First-principles data

Compound & Space group & System & Theory & Result \\
\hline
NbRh & P4/mmm & sheared by +1.2% between the [100] and [001] axes & r²SCAN & mean nearest-neighbour (NN) spacing 2.775 angstrom; shortest Rh–neighbor distance in the first coordination shell 2.775 angstrom; longest Rh bond length in the first coordination shell 2.850 angstrom \\
Ba$_{2}$SnPbO$_{6}$ & C2/m & +2% [100] uniaxial strain, lateral dimensions fixed & HSE & mean nearest-neighbour (NN) spacing 2.218 angstrom; shortest Ba–neighbor distance in the first coordination shell 2.748 angstrom; longest Ba bond length in the first coordination shell 3.248 angstrom \\
NiCu$_{4}$Sn & F$\bar{4}$3m & keeping the AuCu$_{4}$Sn lattice & GGA-PBEsol & mean nearest-neighbour (NN) spacing 2.585 angstrom; average nearest-neighbor distance at the 16-coordinate Ni site 2.907 angstrom \\
Zn$_{2}$GeSiP$_{4}$ & I$\bar{4}$2m & keeping the Zn$_{2}$GeSiAs$_{4}$ lattice & r²SCAN & mean nearest-neighbour (NN) spacing 2.395 angstrom; average nearest-neighbor distance at the 4-coordinate P site 2.426 angstrom \\